Calculated properties

RPBE//rev-vdW-DF2 run on C2 on the (101̄1) surface of ruthenium (remark: the same calculation in rev-vdW-DF2 missed its lab check) finished: formation energy with CH₄(g) and H₂(g) as reference states = 3.27 eV